Pt5Te4 in P21/c, monoclinic by DFT (r2SCAN) => B0 124 GPa
Ca2RuZn3 in R-3m, rhombohedral by DFT (r2SCAN) => B0 77 GPa
Sc2WRu3 in Cmmm, orthorhombic by DFT (r2SCAN) => B0 195 GPa
Ti2CN in P4/mmm, tetragonal by DFT (r2SCAN) => B0 282 GPa
CaGe3 in I4/mmm, tetragonal by DFT (r2SCAN) => B0 55 GPa
Zr36GaGe17N18 in P-6m2, hexagonal by DFT (r2SCAN) => B0 166 GPa
Mg2Pd5Bi in Pbam, orthorhombic by DFT (r2SCAN) => B0 124 GPa
Sc3GaC3 in Pmma, orthorhombic by r2SCAN+rVV10 => B0 106 GPa
CON6 in Pnma by r2SCAN+rVV10 => B0 12 GPa
Zr2O(PO4)2 in Cmce, orthorhombic by DFT (r2SCAN) => B0 161 GPa
Mn3Ni20P6 in Fm-3m by DFT (r2SCAN) => B0 199 GPa
NbNiTe5 in Cmcm, orthorhombic by r2SCAN+rVV10 => B0 38 GPa
Mg4Mo2O9 in P-3c1, trigonal by DFT (r2SCAN) => B0 165 GPa
Ca2PN3 in Cmc21, orthorhombic by DFT (r2SCAN) => B0 127 GPa
CsHg2 in Imma, orthorhombic by r2SCAN+rVV10 => B0 16 GPa
Y4TaN5 in I4, tetragonal by DFT (r2SCAN) => B0 168 GPa
Nb15IrC8 in Cm by DFT (PBEsol) => B0 235 GPa
SrLaZnRuO6 in P21 by DFT (r2SCAN) => B0 156 GPa
Li2Ba4Cd3As6 in Cmcm, orthorhombic by DFT (r2SCAN) => B0 45 GPa
Mg14CdFeSi8O32 in P-1, triclinic by r2SCAN+U => B0 131 GPa
Y2SiSe in R-3m, rhombohedral by r2SCAN+rVV10 => B0 72 GPa
La16CdNi7Ir8O48 in P-1, triclinic by r2SCAN+U => B0 170 GPa
Mn4Fe3In2 in P-1, triclinic by DFT (r2SCAN) => B0 94 GPa
Cs4KLiGa2F12 in R-3m, rhombohedral by r2SCAN+rVV10 => B0 40 GPa